hexagonal LiVSe<sub>2</sub> (space group P6<sub>3</sub>/mmc)
functional: DFT-HSE06
calculated least direct gap: 1.67 eV